DFT results

diamond cubic Si, Cl-Sn pair (Cl$_\text{i}$–Sn$_\text{Si}$), total spin moment of 0 μB in the +1 charge state and 1 μB in the 0 charge state
functional: HSE06
remark: the pair isn't bound at some charges; depends on the cell's size; such values missed their lab check
E$_{rel}$ (q = +1, from the q = 0 geometry): 0.09 eV
HR factor, q = +1, starting at the q = 0 geometry: 3.7
ħΩ (charge +1, +1/0 configuration coordinate): 23 meV
ħΩ (charge 0, +1/0 configuration coordinate): 11 meV
0 K emission peak width (FWHM) for capture of a VBM hole by the 0 charge state: 0.14 eV

β-Si$_{3}$N$_{4}$ (space group P6$_{3}$/m), C-B pair (C$_\text{N}$–B$_\text{Si}$), N site with 3 Si ligands, mean bond length 1.73 Å, net spin moment 0 μB when the charge is 0 and 1 μB when it is -1
functional: HSE06
remark: such values missed their lab check
E$_{rel}$ (q = 0, from the q = -1 geometry): 0.89 eV
HR factor, q = 0, starting at the q = -1 geometry: 14
ħΩ (charge 0, 0/-1 configuration coordinate): 56 meV
E$_{rel}$ (q = -1, from the q = 0 geometry): 3.46 eV
HR factor, q = -1, starting at the q = 0 geometry: 71
ħΩ (charge -1, 0/-1 configuration coordinate): 47 meV

alpha-quartz SiO2 (space group P3221), Ge on Si's site next to a vacancy of O, net spin 0 μB at charge +2 and 1 μB at charge +1
functional: HSE06
remark: one charge is never the lowest (negative U); an unsure charge correction; such values missed their lab check
E$_{rel}$ (q = +2, from the q = +1 geometry): 2.10 eV
E$_{rel}$ (q = +1, from the q = +2 geometry): 3.10 eV

anatase TiO2 (space group I41/amd), vacancy of Ti, net spin 0 μB at charge -2 and 1 μB at charge -3, in a metastable form at charge -2
functional: HISS
remark: one charge is never the lowest (negative U); a lower electronic state was found; from an extrapolated curve; such values missed their lab check
E$_{rel}$ (q = -3, from the q = -2 geometry): 4.95 eV

wurtzite ZnO (space group P6$_{3}$mc), Ru replacing Zn, overall spin moment 0 μB when the defect charge is +2, 1 μB when it is +1, metastable arrangement when it is +1
functional: HSE06
remark: a lower electronic state was found; such values missed their lab check
E$_{rel}$ (q = +2, from the q = +1 geometry): 1.12 eV
HR factor, q = +2, starting at the q = +1 geometry: 30
ħΩ (charge +2, +2/+1 configuration coordinate): 33 meV
ħΩ (charge +1, +2/+1 configuration coordinate): 32 meV
0 K emission peak width (FWHM) for capture of a VBM hole by the +1 charge state: 0.47 eV

monoclinic HfO$_{2}$, oxygen divacancy (Va$_\text{O}$–Va$_\text{O}$), O sites with 4 Hf ligands, mean bond length 2.20 Å, and 4 Hf ligands, mean bond length 2.20 Å, net spin moment 0 μB when the charge is 0 and 1 μB when it is -1, metastable geometry at charge 0
functional: DD-r2SCAN
remark: such values missed their lab check
E$_{rel}$ (q = 0, from the q = -1 geometry): 0.75 eV
HR factor, q = 0, starting at the q = -1 geometry: 22
ħΩ (charge 0, 0/-1 configuration coordinate): 25 meV
E$_{rel}$ (q = -1, from the q = 0 geometry): 0.71 eV
HR factor, q = -1, starting at the q = 0 geometry: 21
ħΩ (charge -1, 0/-1 configuration coordinate): 25 meV

tetragonal SrTiO$_{3}$, Mg replacing Ti, total spin moment of 1 μB in the -1 charge state and 0 μB in the -2 charge state
functional: HSE06
remark: one charge is never the lowest (negative U); depends on the cell's size; may include a distortion of the host itself; from an extrapolated curve; such values missed their lab check
E$_{rel}$ (q = -1, from the q = -2 geometry): 1.05 eV
HR factor, q = -1, starting at the q = -2 geometry: 27

monoclinic ZrO$_{2}$, Ir replacing Zr, total spin moment of 2 μB in the +1 charge state and 1 μB in the 0 charge state
functional: r²SCAN
remark: the spin is unsure; such values missed their lab check
E$_{rel}$ (q = +1, from the q = 0 geometry): 0.72 eV
HR factor, q = +1, starting at the q = 0 geometry: 15
ħΩ (charge +1, +1/0 configuration coordinate): 39 meV
E$_{rel}$ (q = 0, from the q = +1 geometry): 0.76 eV
HR factor, q = 0, starting at the q = +1 geometry: 16
ħΩ (charge 0, +1/0 configuration coordinate): 38 meV

argutite (GeO$_{2}$), Ir replacing Ge, total spin moment of 1 μB in the 0 charge state and 0 μB in the -1 charge state
functional: HSE06
remark: such values missed their lab check
E$_{rel}$ (q = 0, from the q = -1 geometry): 0.75 eV
HR factor, q = 0, starting at the q = -1 geometry: 9.2
ħΩ (charge 0, 0/-1 configuration coordinate): 75 meV
E$_{rel}$ (q = -1, from the q = 0 geometry): 0.75 eV
HR factor, q = -1, starting at the q = 0 geometry: 9.2
ħΩ (charge -1, 0/-1 configuration coordinate): 75 meV

InGaZnO$_{4}$ (space group P2/m), vacancy-Mg pair (Va$_\text{In}$–Mg$_\text{Zn}$), ordered cation arrangement, at the In site with 6 O nearest neighbours, mean distance 2.19 Å, net magnetization 1 μB in charge state -2 and 0 μB in charge state -3
functional: r²SCAN
remark: the same atoms are lower as another defect; the pair isn't bound at some charges; from an extrapolated curve; such values missed their lab check
E$_{rel}$ (q = -2, from the q = -3 geometry): 0.36 eV
HR factor, q = -2, starting at the q = -3 geometry: 7.5

wurtzite GaN (space group P63mc), Sc on Ga's site next to interstitial N, net spin 2 μB at charge +1 and 1 μB at charge 0
functional: HISS
remark: such values missed their lab check
E$_{rel}$ (q = +1, from the q = 0 geometry): 1.12 eV
HR factor, q = +1, starting at the q = 0 geometry: 39
ħΩ (charge +1, +1/0 configuration coordinate): 26 meV
E$_{rel}$ (q = 0, from the q = +1 geometry): 1.43 eV
HR factor, q = 0, starting at the q = +1 geometry: 29
ħΩ (charge 0, +1/0 configuration coordinate): 47 meV

zinc-blende GaAs, Tc replacing Ga, total spin moment of 1 μB in the +1 charge state and 0 μB in the 0 charge state
functional: r²SCAN
remark: such values missed their lab check
E$_{rel}$ (q = +1, from the q = 0 geometry): 0.06 eV
HR factor, q = +1, starting at the q = 0 geometry: 2.7
ħΩ (charge +1, +1/0 configuration coordinate): 20 meV
E$_{rel}$ (q = 0, from the q = +1 geometry): 0.06 eV
HR factor, q = 0, starting at the q = +1 geometry: 2.7
ħΩ (charge 0, +1/0 configuration coordinate): 21 meV

diamond (C), H-B pair (H$_\text{i}$–B$_\text{C}$), total spin moment of 0 μB in the 0 charge state and 1 μB in the -1 charge state
functional: HSE06
remark: the pair isn't bound at some charges; from an extrapolated curve; such values missed their lab check
E$_{rel}$ (q = -1, from the q = 0 geometry): 3.11 eV

4H-SiC (space group P63mc), As on Si's site next to Sc on Si's site, on the hexagonal site of Si and the quasi-cubic site of Si, net spin 1 μB at charge +1 and 0 μB at charge 0
functional: r²SCAN
remark: one charge would lose its carrier to a band; such values missed their lab check
E$_{rel}$ (q = +1, from the q = 0 geometry): 0.18 eV
HR factor, q = +1, starting at the q = 0 geometry: 3.3
ħΩ (charge +1, +1/0 configuration coordinate): 37 meV
E$_{rel}$ (q = 0, from the q = +1 geometry): 0.33 eV
HR factor, q = 0, starting at the q = +1 geometry: 5.9
ħΩ (charge 0, +1/0 configuration coordinate): 47 meV

β-Ga2O3 (space group C2/m), N on O's site next to a vacancy of Ga, on the Ga site with 4 O neighbours at a mean 1.84 Å and the O site with 3 Ga neighbours at a mean 1.87 Å, net spin 1 μB at charge +1 and 2 μB at charge 0, in a metastable form at charge +1
functional: DD-r2SCAN
remark: it has rearranged away from the named sites; the same atoms are lower as another defect; one charge is never the lowest (negative U); from an extrapolated curve; such values missed their lab check
E$_{rel}$ (q = 0, from the q = +1 geometry): 4.96 eV

sapphire (Al$_{2}$O$_{3}$), N interstitial defect, total spin moment of 1 μB in the +2 charge state and 2 μB in the +1 charge state
functional: HSE06
remark: the same atoms are lower as another defect; from an extrapolated curve; such values missed their lab check
E$_{rel}$ (q = +1, from the q = +2 geometry): 5.87 eV